Simulation summary

[DFT-r2SCAN] amorphous InGaZnO4 (cooled at 3 K/ps), O atom (bonded to 1 Ga and 3 Zn; 3.72 Å from the defect) at interstitial H (charge +1; as a hydroxyl; nearest metals Zn at 2.4 Å, In at 2.6 Å, In at 2.7 Å, In at 2.8 Å and In at 2.8 Å) (remark: not checked against measurements; a learned potential made the glass; without the cell's charged background, about 0.2 eV higher per unit of positive charge; with the core hole its sign may differ): initial-state contribution to the O 1s binding energy shift from the average over O atoms in the defect-free film = -0.21 eV, O 1s binding energy shift in the initial-state approximation, relative to the same atom without the defect = 0.06 eV